Computed values

1. polar o-phase (Pca21) ZrO2 (111) film with 3 layers of metal ions and vacuum on both sides, polar axis along c, 4 O per surface replaced by 2 F each, per 46 Å² cell: LDA on r2SCAN+rVV10 geometries (remark: not checked against measurements; includes the effect of the field from its faces' net charge; it may have no barrier to the lower form; only metastable) area-normalized excess energy ΔE/2A (average of both faces, relative to the crystal and free HF and H2O at 0 K) -1.060 J/m², E_rel w.r.t. bulk monoclinic P21/c, HF(g) and H2O(g) at 0 K -464.6 meV per cation, energy of the exchange reaction between the bare film and HF, evolving H2O, per O replaced by 2 F (negative if exothermic) -1.800 eV
2. freestanding HfO2 membrane with (110) faces and 2 cation layers, derived from the tetragonal P42/nmc polymorph, indexed with a = 3.6 Å, b = 3.6 Å, c = 5.2 Å, slab cell relaxed in plane at fixed symmetry, per-area values normalized to the as-cut area, no adsorbates: HSE06 on r2SCAN+rVV10 geometries (remark: not checked against measurements; the film left that phase as it relaxed, and what it became depends on the search) surface excess energy per unit area relative to the parent crystal, averaged over both sides 2.363 J/m², E_rel (reference: bulk monoclinic P21/c) 2072.0 meV per cation, abs. face-to-face vacuum-level offset 0.00 eV
3. polar o-phase (Pca21) Hf0.5Zr0.5O2 (101) film with 8 layers of metal ions and vacuum on both sides, clean slab, polar axis along c, alternating Hf/Zr layers, in-plane lattice constants optimized, areas and face polarity labels taken from the as-cut slab: PBEsol on r2SCAN+rVV10 geometries (remark: not checked against measurements; the film left that phase as it relaxed, and what it became depends on the search) surface excess energy per unit area relative to the parent crystal, averaged over both sides 1.086 J/m², E_rel (reference: bulk monoclinic P21/c) 367.0 meV per cation, vacuum level of the positively polarized surface relative to the negatively polarized surface 0.18 eV